Computed values

Task: estimate the r2SCAN meta-GGA result for AlInPO5 [P1, triclinic].
Answer: volume 11.5 Å³ per atom